Computed values

When the reaction C2H7ClNSi* + H* → C2H8ClNSi at a full inhibitor layer of dichlorodimethylsilane (bound by SiMe2Cl2 + H* → SiC2H6Cl* + HCl; 2.6 per nm²) on amorphous Si3N4 with 4.3×10¹⁴ cm⁻² NH2 and 4.3×10¹⁴ cm⁻² NH (1.16 nm² cell) is calculated with ωB97M-V//r2SCAN+rVV10 (remark: r2SCAN+rVV10 missed its lab check on layers' densities and losses; its edge-sharing tetrahedra may be unusually reactive; one patch of a glass that a learned potential made; the products lie above the transition state; the slab has a lower form), the energy barrier to reaction is 2.58 eV. We ran HSE on oxygen-vacancy–chlorine complex near the interface of an amorphous HfO2 film on amorphous InGaZn4O7 (0.6 Å into the amorphous InGaZn4O7 from interface 1) (remark: one site in one model; a nearby site is lower; a lower state of another sort isn't counted; includes a wider rearrangement of the stack; a lower structure may be missing; not checked against measurements) and found that its defect passivation energy, Cl2 molecule reference, mid-gap Fermi level of amorphous InGaZn4O7 (negative = energy released) is -0.33 eV and its passivation reaction energy at the midgap Fermi level of amorphous InGaZn4O7, HCl consumed and 1/2 H2 formed (negative if exothermic) is 0.65 eV. We ran PBE0-D3(BJ)//ωB97X-D3(BJ) on the ionizing collision of an electron with a free MoOF4 molecule producing MoOF3 + F⁺ + 2e (remark: not checked against measurements) and found that its 0 K thermochemical threshold energy is 21.72 eV. When benzene adsorbed on bare Cu(111) (coverage 1.14 per nm², intact) is calculated with rev-vdW-DF2 (remark: the same calculation in r2SCAN+rVV10 missed its lab check), the adsorption energy, negative when adsorption is favourable is -0.57 eV. We ran r²SCAN on wurtzite Al0.75Sc0.25N with Ga on 16.7% of the cation sites ((0001) film at +1% biaxial strain, one quasi-random Al28Sc12Ga8N48 cell, lowest unconstrained path found for polarization reversal in 48 formula units) (remark: not checked against measurements) and found that its switching barrier Eb is 74.9 meV per formula unit. We ran optB88-vdW//rev-vdW-DF2 on the reaction MoCp(CO)* → Mo(CO)* + (Cp)* on Mo(110) (remark: the same calculation in rev-vdW-DF2 missed its lab check; close to its periodic image, so may depend on the cell's size) and found that its barrier height from the adsorbed reactant to the transition state is 0.94 eV. When gaseous ZrCl2I (name: dichloroiodozirconium) is calculated with B2GP-PLYP-D3(BJ)//ωB97X-D3(BJ) (remark: not checked against measurements; probably a little low, as the bonds to iodine come out too short), the vertical electron affinity is 1.25 eV. We ran ωB97M-V//r2SCAN+rVV10 on the reaction O-H* + O-Hf(OH)3* → (O)2Hf(OH)2* + H2O (condensation; following O-H* + HfCl4 → O-HfCl3* + HCl and then O-HfCl3* + H2O → O-HfCl2(OH)* + HCl and then O-HfCl2(OH)* + H2O → O-HfCl(OH)2* + HCl and then O-HfCl(OH)2* + H2O → O-Hf(OH)3* + HCl; the grafted Hf is bonded to two O and one OH of the surface) on monoclinic HfO2(-111) ALD starting surface with 2.3 terminal hydroxyls and 2.3 bridging hydroxyls (OH) per nm² (1.31 nm² cell) (remark: not checked against measurements) and found that its overall reaction energy, products separated is 2.12 eV, its pre-desorption reaction energy (to adsorbed products) is 0.89 eV and its desorption energy of the volatile product is 1.23 eV.